DFT results

Q: What does optB86b-vdW on r2SCAN geometries give for Ca on Mo's site in Mo2N (space group I41/amd) (remark: not checked against measurements; the host's order may not be its lowest; the perfect host can distort, which makes this less sure; may not be converged with the cell's size)?
A: The heat of solution of calcium (references: bulk Ca and bulk Mo) is -0.46 eV.

Q: What does r2SCAN+rVV10 on rescaled r2SCAN geometries give for B trapped at a vacancy in Ta (space group Im-3m) (B next to 9 Ta, including the vacancy's formation, B taken from B2H6 with release of H2) (remark: not checked against measurements)?
A: The heat of solution without zero-point correction is 1.88 eV and the impurity solution energy after r2SCAN zero-point correction is 1.48 eV.

Q: What does r2SCAN+rVV10 on r2SCAN geometries give for a single Mo interstitial in amorphous sp² BN (charge +3, Fermi level at mid-gap, mean over cells' lowest sites) (remark: not checked against measurements; the glass is a bond-switching model; the guest binds to a flaw of the glass in some cells; the glass settled further in some cells)?
A: The dissolution energy relative to bulk Mo is 5.47 eV and the formation energy with μ_Mo set to the energy of an isolated Mo atom is -0.51 eV.

Q: What does r2SCAN+rVV10 give for one N2 molecule in a-ZrSiO4 (at one cell's lowest site, centred 2.25 Å from the nearest atom of the undisturbed glass, closest contact N to O 2.49 Å) (remark: not checked against measurements; a learned potential made the glass)?
A: The incorporation energy E_inc (free-gas reference, negative means bound) is 0.26 eV and the zero-point energy (ZPE) contribution to the energy of solution is 0.07 eV.

Task: estimate the RPBE on r2SCAN geometries result for Li incorporated on the Nb sublattice in Nb2N (space group #162) (rich limits set by the pure elements or spontaneous vacancies, ignoring other compounds) (remark: not checked against measurements).
Answer: heat of solution of bulk lithium at the Nb-rich limit 1.07 eV and heat of solution of bulk lithium at the N-rich limit -0.15 eV

Task: estimate the RPBE on r2SCAN geometries result for Rh incorporated on the Ta sublattice in Ta2N (space group #162) (rich limits set by the pure elements or spontaneous vacancies, ignoring other compounds) (remark: not checked against measurements).
Answer: heat of solution of bulk rhodium at the Ta-rich limit 1.96 eV and heat of solution of bulk rhodium at the N-rich limit 0.78 eV

Task: estimate the r2SCAN result for an extra Mo atom in amorphous Hf2Si2O5N2 (charge +3, Fermi level at mid-gap, mean over cells' lowest sites) (remark: not checked against measurements; a learned potential made the glass).
Answer: dissolution energy relative to bulk Mo 2.32 eV and formation energy with μ_Mo set to the energy of an isolated Mo atom -3.29 eV

Q: What does RPBE on r2SCAN geometries give for interstitial Mn in MoSi2 (space group I4/mmm) (remark: not checked against measurements; may not be converged with the cell's size)?
A: The dissolution energy of Mn, referenced to bulk Mn is 4.27 eV.

Q: What does optB86b-vdW on r2SCAN geometries give for Sc incorporated on the Si sublattice in RuSi (space group #221) (remark: not checked against measurements)?
A: The heat of solution of scandium (references: bulk Sc and bulk Si) is -1.02 eV.

Task: estimate the optB86b-vdW on r2SCAN geometries result for Fe incorporated on the Si sublattice in RhSi (space group #62) (rich limits set by the pure elements or spontaneous vacancies, ignoring other compounds) (remark: not checked against measurements).
Answer: heat of solution of bulk iron at the Rh-rich limit 1.19 eV and heat of solution of bulk iron at the Si-rich limit 2.75 eV

Task: estimate the PBEsol on r2SCAN geometries result for a single interstitial Ga atom in a-Al3O3N (charge +3, Fermi level at mid-gap, mean over cells' lowest sites) (remark: not checked against measurements; a learned potential made the glass).
Answer: dissolution energy relative to bulk Ga 1.72 eV and formation energy with μ_Ga set to the energy of an isolated Ga atom -1.34 eV

Task: estimate the r2SCAN result for Ru incorporated on the Hf sublattice in HfC (space group #225) (rich limits set by the pure elements or spontaneous vacancies, ignoring other compounds) (remark: not checked against measurements).
Answer: heat of solution of bulk ruthenium at the Hf-rich limit 3.52 eV and heat of solution of bulk ruthenium at the C-rich limit 2.07 eV

Task: estimate the PBEsol on r2SCAN geometries result for vanadium incorporated on the Al sublattice in Al2Pt (space group #225) (remark: not checked against measurements).
Answer: heat of solution of vanadium (references: bulk V and bulk Al) 1.67 eV

Q: What does r2SCAN+rVV10 on r2SCAN geometries give for an isolated Rh atom dissolved interstitially in an amorphous Si-rich SiN:H dielectric (H atomic fraction 13%) (charge +1, Fermi level at mid-gap, mean over cells' lowest sites) (remark: not checked against measurements; the glass is a bond-switching model; the glass settled further in some cells)?
A: The dissolution energy relative to bulk Rh is 1.00 eV and the formation energy with μ_Rh set to the energy of an isolated Rh atom is -4.79 eV.

Q: What does r2SCAN give for Ga on Ta's site in Ta2C (space group P-3m1) (rich limits set by the pure elements or spontaneous vacancies, ignoring other compounds) (remark: not checked against measurements)?
A: The heat of solution of bulk gallium at the Ta-rich limit is 2.73 eV and the heat of solution of bulk gallium at the C-rich limit is 1.63 eV.

Q: What does r2SCAN give for interstitial Os in AlTa2C (space group #194) (remark: not checked against measurements)?
A: The dissolution energy of Os, referenced to bulk Os is 1.64 eV.

Q: What does RPBE on r2SCAN geometries give for Re incorporated on the Al sublattice in AlOs (space group #221) (remark: not checked against measurements)?
A: The heat of solution of rhenium (references: bulk Re and bulk Al) is 0.91 eV.

Task: estimate the PBEsol on r2SCAN geometries result for interstitial Rh in Ti2N (space group #136) (remark: not checked against measurements).
Answer: dissolution energy of Rh, referenced to bulk Rh 3.66 eV

Q: What does PBEsol on r2SCAN geometries give for In incorporated on the Ta sublattice in Ta4N3 (space group #139) (vacancy-ordered rock-salt structure, the lowest of the inequivalent sites) (remark: not checked against measurements)?
A: The heat of solution of indium (references: bulk In and bulk Ta) is 3.70 eV.

Task: estimate the RPBE on rescaled r2SCAN geometries result for interstitial O in WN (space group #221) (most stable site, O takes a site of N and pushes that atom out, O next to 4 W, host N displaced off the lattice sites, O taken from O2 gas) (remark: not checked against measurements; the lowest interstitial has a host atom off its site, which may take a high barrier to reach; in the undisturbed crystal it would dissolve less, bind to vacancies much more strongly and perhaps move faster).
Answer: heat of solution without zero-point correction -1.29 eV and impurity solution energy after r2SCAN zero-point correction -1.25 eV

Task: estimate the r2SCAN result for interstitial B in MoN (space group Pnma) (most stable site, B takes a site of N and pushes that atom out, B next to 1 N, host N displaced off the lattice sites, B taken from α-rhombohedral B) (remark: not checked against measurements; the defect's cell may have distorted, which slightly raises its energy).
Answer: heat of solution without zero-point correction 3.38 eV

Q: What does r2SCAN give for Ag on N's site in NbN (space group P-6m2) (remark: not checked against measurements)?
A: The solution energy of Ag relative to bulk Ag and N2 is 11.78 eV.

Q: What does RPBE on r2SCAN geometries give for Bi on Ir's site in IrO2 (space group P42/mnm) (rich limits set by the pure elements or spontaneous vacancies, ignoring other compounds) (remark: not checked against measurements)?
A: The heat of solution of bulk bismuth at the Ir-rich limit is 0.63 eV and the heat of solution of bulk bismuth at the O-rich limit is -1.20 eV.

Task: estimate the RPBE on rescaled r2SCAN geometries result for interstitial F in ZrSi2 (space group #63) (most stable site, F next to 1 Si and 1 Zr, F taken from F2 gas) (remark: not checked against measurements).
Answer: heat of solution without zero-point correction -0.30 eV and impurity solution energy after r2SCAN zero-point correction -0.26 eV

Task: estimate the PBEsol on r2SCAN geometries result for a single interstitial Zn atom in a-Ru50Ti50 (relaxed from the largest voids, mean over sites) (remark: not checked against measurements; a learned potential made the glass).
Answer: dissolution energy relative to bulk Zn 0.13 eV

Q: What does PBEsol on r2SCAN geometries give for Cd incorporated on the Ta sublattice in TaN (space group #187) (remark: not checked against measurements; a structure wasn't relaxed in its final electronic state)?
A: The heat of solution of cadmium (references: bulk Cd and bulk Ta) is 5.37 eV.

Task: estimate the r2SCAN on r2SCAN+rVV10 geometries result for one Ar atom in a-InGaZnO4 (at one cell's lowest site, centred 2.09 Å from the nearest atom of the undisturbed glass, closest contact Ar to Zn 2.49 Å) (remark: not checked against measurements; a learned potential made the glass; bonds of the glass change).
Answer: incorporation energy E_inc (free-gas reference, negative means bound) 1.58 eV

Task: estimate the PBEsol on r2SCAN geometries result for Nb incorporated on the Si sublattice in NiSi2 (space group #225) (rich limits set by the pure elements or spontaneous vacancies, ignoring other compounds) (remark: not checked against measurements).
Answer: heat of solution of bulk niobium at the Ni-rich limit 0.15 eV and heat of solution of bulk niobium at the Si-rich limit 0.83 eV

Q: What does optB86b-vdW on r2SCAN geometries give for interstitial Rh in Nb (space group #229) (remark: not checked against measurements)?
A: The dissolution energy of Rh, referenced to bulk Rh is 2.22 eV.

Q: What does PBEsol on r2SCAN geometries give for Sb incorporated on the Zr sublattice in ZrC (space group #225) (remark: not checked against measurements)?
A: The heat of solution of antimony (references: bulk Sb and bulk Zr) is 6.42 eV.

Task: estimate the RPBE on r2SCAN geometries result for Nb incorporated on the Ru sublattice in Al3Ru2 (space group #139) (rich limits set by the pure elements or spontaneous vacancies, ignoring other compounds) (remark: not checked against measurements).
Answer: heat of solution of bulk niobium at the Ru-rich limit 1.66 eV and heat of solution of bulk niobium at the Al-rich limit -0.02 eV

Q: What does r2SCAN on r2SCAN+rVV10 geometries give for one Kr atom in amorphous Al2SiO5 (at one cell's lowest site, centred 2.47 Å from the nearest atom of the undisturbed glass, closest contact Kr to O 2.85 Å) (remark: not checked against measurements; a learned potential made the glass; bonds of the glass change; counted from a lower form of the glass)?
A: The incorporation energy E_inc (free-gas reference, negative means bound) is 1.38 eV.